DFT results

With DFT (r2SCAN), we obtain for O3PbRu (space group #221) a magnetization M of 0.43 μB per atom.
With DFT (PBEsol), we obtain for HfO6RuSr2 (space group #123) (remark: not the ground state; doubtful) a magnetization M of 0.09 μB per atom.